Calculated properties

otherwise Br-covered Si(001) with a (2×1) reconstruction, reaction SiH4(g) → SiH3* + H* (dissociative adsorption) at the two atoms of one dimer (bare Si and bare Si), 2.36 nm² simulation cell by RPBE//r2SCAN+rVV10 (remark: r2SCAN+rVV10 missed its lab check on barriers) -> energy barrier measured from the adsorbed state 0.24 eV, energy of the transition state above the separated reactants 0.30 eV, energy barrier of the reverse step 1.89 eV, overall activation energy, largest rise from any state to a later one 0.30 eV
V_O–Cl complex near the a-Al2O3/bixbyite In2O3(001) interface, 0.1 Å from interface 1 on the amorphous Al2O3 side by HSE06 hybrid DFT (remark: one site in one model; a nearby site is lower; a lower state of another sort isn't counted; a lower structure may be missing; not checked against measurements) -> passivation energy E_pass relative to Cl2 molecules at EF = E_VBM + Eg/2 of bixbyite In2O3 (< 0 if exothermic) 0.57 eV, passivation reaction energy (negative if exothermic) from HCl, releasing 1/2 H2 (Fermi level at mid-gap of bixbyite In2O3) 1.55 eV